β-gallia, Pd_Ga, at the Ga site with 6 O neighbors (average distance 2.00 Å), spin moment 1 μB in the 0 charge state and 2 μB in the -1 charge state
functional: DD-r2SCAN
remark: the host also self-traps holes; such values missed their lab check
Eem^vert (h⁺ capture, initial q = -1): 2.21 eV
vertical optical ionization energy, hole to the valence band, initial charge state 0: 4.91 eV

monoclinic hafnium dioxide, Al_Hf–Vac_O pair, O site type: 3 × Hf at mean 2.08 Å, spin polarization 1 μB at q = 0 and 0 μB at q = -1, metastable minimum used for q = -1
functional: DD-r2SCAN
remark: the host also self-traps holes; such values missed their lab check
Eem^vert (h⁺ capture, initial q = -1): 4.32 eV
vertical optical ionization energy, hole to the valence band, initial charge state 0: 6.35 eV

monoclinic ZrO2 (P21/c), Y on Zr's site, net spin 2 μB at charge +1 and 1 μB at charge 0, in a metastable form at charge 0
functional: hybrid DFT (HSE06)
remark: the same atoms are lower as another defect; such energies were too low in their lab check
photon energy of vertical emission on electron capture at charge +1, if radiative: 3.55 eV

carbon (Fd-3m, No. 227), Na_C, net spin moment: 2 μB for charge +1, 3 μB for charge 0, metastable defect configuration for charge +1
functional: DD-r2SCAN
remark: may be a broken-symmetry spin state; such values missed their lab check
photon energy of vertical emission on electron capture at charge +1, if radiative: 3.82 eV
Franck-Condon photoionization energy for electron release from charge 0: 3.94 eV
Eem^vert (h⁺ capture, initial q = 0): 1.65 eV
vertical optical ionization energy, hole to the valence band, initial charge state +1: 1.77 eV

ordered Hf0.5Zr0.5O2 (Pc, No. 7), Y_Zr–Vac_O pair, O position, neighbour shell 1 Hf + 2 Zr averaging 2.11 Å, spin moment 0 μB at q = -1, 1 μB at q = -2, metastable at q = -1
functional: HISS
remark: one charge is never the lowest (negative U); the pair isn't bound at some charges; the host also self-traps holes; such values missed their lab check
Eem^vert (h⁺ capture, initial q = -2): 5.10 eV

aluminium nitride, Vac_Al–Vac_N pair, spin magnetic moments of 0 and 1 μB in charge states 0 and -1, respectively
functional: HISS
remark: a lower electronic state was found; such values missed their lab check
photon energy of vertical emission on electron capture at charge 0, if radiative: 2.21 eV
Franck-Condon photoionization energy for electron release from charge -1: 5.13 eV
Eem^vert (h⁺ capture, initial q = -1): 1.49 eV
vertical optical ionization energy, hole to the valence band, initial charge state 0: 4.41 eV